Computed values

formula; space group; method; remark; total magnetic moment per atom [μB per atom]
Sr3Mg4Ge4; Immm; r²SCAN; -; 0.00
NiSr2LiN2; Pmmm; r²SCAN; -; 0.00
CdNi2O4; I41/amd; r2SCAN+U+rVV10; -; 0.29
Cs6InAs3; P21/m; r²SCAN; -; 0.00
BiGaO3; R3c; r²SCAN; -; 0.00
ThBaO3; Pnma; r²SCAN; -; 0.00
Ge3As2Te6; R-3m; r2SCAN+rVV10; -; 0.00
Na4Sc3InSi8O24; P2; r²SCAN; -; 0.00
ScBiO4; Cmmm; r²SCAN; -; 0.00
CuYS2; P3m1; r²SCAN; -; 0.00
Ni4Mg2C; I41/amd; r²SCAN; -; 0.00
CaHg2; P6/mmm; r2SCAN+rVV10; -; 0.00
double perovskite ScCa2SbO6; -; r²SCAN; -; 0.00
SnPdHo; P-62m; r²SCAN; 4f moments left out; 0.00
Ni3MgGdB; P6/mmm; r2SCAN+rVV10; -; 1.21
Al3CuLi4O8; R-3m; r²SCAN; -; 0.00
BaCrReO6; P312; r2SCAN+U; -; 0.00
Al2SnB2O6F2; I41/amd; HSE06; -; 0.00
Y3Te2Se; C2/m; PBEsol; -; 0.00
BiCd2O6As; Cmc21; r2SCAN+rVV10; -; 0.00
RhSc3O6; R-3; HSE06; -; 0.00
NiAs-type CoSb; -; r²SCAN; -; 0.00
Rb3BAs2; C2/c; r²SCAN; -; 0.00
Mo32TeS63; P3m1; r2SCAN+rVV10; -; 0.00
Hg3Cd8RuSe12; P1; r2SCAN+rVV10; -; 0.08
AlCuCr; P4/nmm; r²SCAN; -; 0.00
AlNi27Si26; Pm-3m; r²SCAN; -; 0.00
GaCuSeS; Cc; HSE06; -; 0.00
Ti3Zn2O8; P4332; HSE06; -; 0.00
TlLiTe; P4/nmm; r2SCAN+rVV10; -; 0.00
SnCa2O4; Pbca; HSE06; -; 0.00
PtZnLa2O6; P21/c; r²SCAN; -; 0.00